{"compound": "1T-HfTe2", "space_group": "P-3m1", "method": "optB88-vdW", "elastic stiffness c13 [GPa]": 11.06, "elastic stiffness c33 [GPa]": 33.41, "elastic stiffness c44 [GPa]": 11.52, "ν (Hill average)": 0.224}
{"compound": "U2PdC2", "space_group": "I4/mmm, no. 139", "method": "GGA-PBEsol", "elastic stiffness c13 [GPa]": 128.3, "elastic stiffness c33 [GPa]": 276.6, "elastic stiffness c44 [GPa]": 44.87, "maximum local spin moment [μ_B]": 0.922, "ν (Hill average)": 0.380, "aggregate compressional wave velocity VP [km/s]": 4.132}
{"compound": "TaCo3", "space_group": "I4/mmm, no. 139", "system": "on the lattice of TaIr3", "method": "GGA-PBEsol", "elastic stiffness c13 [GPa]": 46.14, "elastic stiffness c33 [GPa]": 80.42, "elastic stiffness c44 [GPa]": 65.96, "maximum local spin moment [μ_B]": 1.240, "ν (Hill average)": 0.205, "aggregate compressional wave velocity VP [km/s]": 3.567}
{"compound": "Nb2CrFe3", "space_group": "P63/mmc, no. 194", "method": "GGA-PBEsol", "elastic stiffness c13 [GPa]": 169.7, "elastic stiffness c33 [GPa]": 369.8, "elastic stiffness c44 [GPa]": 90.17, "maximum local spin moment [μ_B]": 0.722, "ν (Hill average)": 0.322, "aggregate compressional wave velocity VP [km/s]": 6.548}
{"compound": "Ba2SrS3", "space_group": "P-3m1, no. 164", "method": "PBEsol+D3(BJ)", "elastic stiffness c13 [GPa]": 42.14, "elastic stiffness c33 [GPa]": 83.53, "elastic stiffness c44 [GPa]": 45.76, "ν (Hill average)": 0.263, "aggregate compressional wave velocity VP [km/s]": 4.709, "polycrystalline transverse sound velocity [km/s]": 2.669}
{"compound": "Sr2PdAl", "space_group": "R3m, no. 160", "method": "GGA-PBEsol", "elastic stiffness c13 [GPa]": 13.69, "elastic stiffness c33 [GPa]": 26.05, "elastic stiffness c44 [GPa]": 5.70, "ν (Hill average)": 0.379, "aggregate compressional wave velocity VP [km/s]": 2.914, "polycrystalline transverse sound velocity [km/s]": 1.288}
{"compound": "Hf3S5Te", "space_group": "P31m, no. 157", "method": "r2SCAN+D3(BJ)", "elastic stiffness c13 [GPa]": 6.44, "elastic stiffness c33 [GPa]": 29.32, "elastic stiffness c44 [GPa]": 8.19, "ν (Hill average)": 0.214}
{"compound": "HfZrFe4", "space_group": "P-3m1, no. 164", "system": "on the lattice of HfTiFe4", "method": "GGA-PBEsol", "elastic stiffness c13 [GPa]": 62.53, "elastic stiffness c33 [GPa]": 277.5, "elastic stiffness c44 [GPa]": 80.27, "maximum local spin moment [μ_B]": 1.345, "ν (Hill average)": 0.206, "aggregate compressional wave velocity VP [km/s]": 4.532}
{"compound": "Gd3O", "space_group": "P6322, no. 182", "method": "r²SCAN", "elastic stiffness c13 [GPa]": 32.10, "elastic stiffness c33 [GPa]": 132.1, "elastic stiffness c44 [GPa]": 30.58, "maximum local spin moment [μ_B]": 7.288, "ν (Hill average)": 0.282, "aggregate compressional wave velocity VP [km/s]": 3.604}
{"compound": "Be3Cd3SeTe5", "space_group": "P3m1, no. 156", "method": "GGA-PBEsol", "elastic stiffness c13 [GPa]": 30.75, "elastic stiffness c33 [GPa]": 114.6, "elastic stiffness c44 [GPa]": 16.95, "ν (Hill average)": 0.311, "aggregate compressional wave velocity VP [km/s]": 3.744, "polycrystalline transverse sound velocity [km/s]": 1.960}
{"compound": "SnGeSi4N8", "space_group": "I-4, no. 82", "method": "r²SCAN", "elastic stiffness c13 [GPa]": 187.2, "elastic stiffness c33 [GPa]": 299.6, "elastic stiffness c44 [GPa]": 173.4, "ν (Hill average)": 0.276, "hardness (Vickers, empirical estimate) [GPa]": 18.70, "aggregate compressional wave velocity VP [km/s]": 9.307}
{"compound": "La2Te2HF", "space_group": "P-6m2", "method": "LDA", "elastic stiffness c13 [GPa]": 45.20, "elastic stiffness c33 [GPa]": 122.1, "elastic stiffness c44 [GPa]": 52.64, "ν (Hill average)": 0.247, "aggregate compressional wave velocity VP [km/s]": 4.491, "polycrystalline transverse sound velocity [km/s]": 2.604}
{"compound": "CsPbSb", "space_group": "P63mc, no. 186", "method": "optPBE-vdW", "elastic stiffness c13 [GPa]": 11.61, "elastic stiffness c33 [GPa]": 28.23, "elastic stiffness c44 [GPa]": 11.69, "ν (Hill average)": 0.276, "aggregate compressional wave velocity VP [km/s]": 2.310, "polycrystalline transverse sound velocity [km/s]": 1.285}
{"compound": "Sc2HfIn", "space_group": "P4/mmm", "method": "WC", "elastic stiffness c13 [GPa]": 72.01, "elastic stiffness c33 [GPa]": 96.86, "elastic stiffness c44 [GPa]": 79.94, "ν (Hill average)": 0.267, "aggregate compressional wave velocity VP [km/s]": 4.414, "polycrystalline transverse sound velocity [km/s]": 2.489}
{"compound": "Nb2Ir2GaBi", "space_group": "I-42d", "method": "HSE12s", "elastic stiffness c13 [GPa]": 143.2, "elastic stiffness c33 [GPa]": 278.6, "elastic stiffness c44 [GPa]": 83.89, "ν (Hill average)": 0.320, "aggregate compressional wave velocity VP [km/s]": 4.895, "polycrystalline transverse sound velocity [km/s]": 2.518}
{"compound": "Mn5Si2Al", "space_group": "I4/mmm, no. 139", "method": "GGA-PBEsol", "elastic stiffness c13 [GPa]": 182.1, "elastic stiffness c33 [GPa]": 301.0, "elastic stiffness c44 [GPa]": 151.7, "maximum local spin moment [μ_B]": 1.626, "ν (Hill average)": 0.282, "aggregate compressional wave velocity VP [km/s]": 7.103}
{"compound": "CdB2O4", "space_group": "I4/m, no. 87", "method": "GGA-PBEsol", "elastic stiffness c13 [GPa]": -3.38, "elastic stiffness c33 [GPa]": 381.2, "elastic stiffness c44 [GPa]": 23.94, "ν (Hill average)": 0.172, "aggregate compressional wave velocity VP [km/s]": 4.885, "polycrystalline transverse sound velocity [km/s]": 3.075}
{"compound": "Hf2VRu", "space_group": "P4/mmm, no. 123", "system": "on the lattice of Hf2TaRu", "method": "r²SCAN", "elastic stiffness c13 [GPa]": 78.71, "elastic stiffness c33 [GPa]": 162.4, "elastic stiffness c44 [GPa]": 72.18, "ν (Hill average)": 0.265, "aggregate compressional wave velocity VP [km/s]": 4.343, "polycrystalline transverse sound velocity [km/s]": 2.456}
{"compound": "AlPSiS", "space_group": "P3m1, no. 156", "method": "rev-vdW-DF2", "elastic stiffness c13 [GPa]": 12.42, "elastic stiffness c33 [GPa]": 32.08, "elastic stiffness c44 [GPa]": 8.84, "ν (Hill average)": 0.243}
{"compound": "Mn3Fe2Pd", "space_group": "P3m1, no. 156", "method": "GGA-PBEsol", "remark": "not the ground state; doubtful", "elastic stiffness c13 [GPa]": 93.74, "elastic stiffness c33 [GPa]": 433.6, "elastic stiffness c44 [GPa]": 104.7, "maximum local spin moment [μ_B]": 1.415, "ν (Hill average)": 0.251, "aggregate compressional wave velocity VP [km/s]": 6.414}
{"compound": "ScZrTaO6", "space_group": "P-31c, no. 163", "method": "r²SCAN", "elastic stiffness c13 [GPa]": 112.7, "elastic stiffness c33 [GPa]": 201.8, "elastic stiffness c44 [GPa]": 95.06, "ν (Hill average)": 0.282, "aggregate compressional wave velocity VP [km/s]": 6.941, "polycrystalline transverse sound velocity [km/s]": 3.826}
{"compound": "Cr2FeGaN", "space_group": "P4/mmm", "method": "LDA", "elastic stiffness c13 [GPa]": 150.0, "elastic stiffness c33 [GPa]": 501.2, "elastic stiffness c44 [GPa]": 120.8, "maximum local spin moment [μ_B]": 0.950, "MAE (positive for easy axis) [meV/atom]": 0.006, "MAE density (easy axis if positive) [MJ/m³]": 0.098}
{"compound": "Ga2B4As3Sb3", "space_group": "P3m1, no. 156", "method": "r²SCAN", "elastic stiffness c13 [GPa]": 35.64, "elastic stiffness c33 [GPa]": 226.6, "elastic stiffness c44 [GPa]": 62.31, "ν (Hill average)": 0.196, "hardness (Vickers, empirical estimate) [GPa]": 10.84, "aggregate compressional wave velocity VP [km/s]": 5.795}
{"compound": "BaAt2", "space_group": "P-3m1", "method": "r2SCAN+D3(BJ)", "elastic stiffness c13 [GPa]": 7.05, "elastic stiffness c33 [GPa]": 12.27, "elastic stiffness c44 [GPa]": 4.50, "ν (Hill average)": 0.305}
{"compound": "SrGe2Te3", "space_group": "P-3m1", "method": "HSE", "elastic stiffness c13 [GPa]": 32.20, "elastic stiffness c33 [GPa]": 80.18, "elastic stiffness c44 [GPa]": 45.54, "ν (Hill average)": 0.214, "aggregate compressional wave velocity VP [km/s]": 3.950, "polycrystalline transverse sound velocity [km/s]": 2.384}
{"compound": "Sc2InTe", "space_group": "R-3m, no. 166", "method": "HSEsol", "elastic stiffness c13 [GPa]": 63.13, "elastic stiffness c33 [GPa]": 104.4, "elastic stiffness c44 [GPa]": 59.80, "ν (Hill average)": 0.303, "aggregate compressional wave velocity VP [km/s]": 4.438, "polycrystalline transverse sound velocity [km/s]": 2.359}
{"compound": "Rb2SnSe2O8", "space_group": "R-3m", "method": "GGA-PBEsol", "elastic stiffness c13 [GPa]": 23.98, "elastic stiffness c33 [GPa]": 71.85, "elastic stiffness c44 [GPa]": 18.39, "ν (Hill average)": 0.299, "aggregate compressional wave velocity VP [km/s]": 3.770, "polycrystalline transverse sound velocity [km/s]": 2.020}
{"compound": "EuCu4P3", "space_group": "P4/mmm, no. 123", "method": "GGA-PBEsol", "elastic stiffness c13 [GPa]": 92.66, "elastic stiffness c33 [GPa]": 186.5, "elastic stiffness c44 [GPa]": 72.11, "maximum local spin moment [μ_B]": 6.657, "ν (Hill average)": 0.287, "aggregate compressional wave velocity VP [km/s]": 5.298}
{"compound": "CuAl3As2S2", "space_group": "P-4m2", "method": "r²SCAN", "elastic stiffness c13 [GPa]": 62.54, "elastic stiffness c33 [GPa]": 111.7, "elastic stiffness c44 [GPa]": 50.17, "ν (Hill average)": 0.289, "aggregate compressional wave velocity VP [km/s]": 6.095, "polycrystalline transverse sound velocity [km/s]": 3.318}
{"compound": "SiGe", "space_group": "I-4, no. 82", "method": "GGA-PBEsol", "elastic stiffness c13 [GPa]": 53.83, "elastic stiffness c33 [GPa]": 137.6, "elastic stiffness c44 [GPa]": 67.75, "ν (Hill average)": 0.222, "hardness (Vickers, empirical estimate) [GPa]": 8.434, "aggregate compressional wave velocity VP [km/s]": 6.329}
{"compound": "BaAl2Ga2O7", "space_group": "P63/m", "system": "at 4.5 GPa", "method": "r²SCAN", "elastic stiffness c13 [GPa]": 101.0, "elastic stiffness c33 [GPa]": 345.7, "elastic stiffness c44 [GPa]": 80.05, "ν (Hill average)": 0.299, "aggregate compressional wave velocity VP [km/s]": 7.503, "polycrystalline transverse sound velocity [km/s]": 4.019}
{"compound": "MgIn2SiN4", "space_group": "I-42m", "method": "GGA-PBEsol", "elastic stiffness c13 [GPa]": 131.0, "elastic stiffness c33 [GPa]": 187.7, "elastic stiffness c44 [GPa]": 109.8, "ν (Hill average)": 0.296, "aggregate compressional wave velocity VP [km/s]": 6.802, "polycrystalline transverse sound velocity [km/s]": 3.659}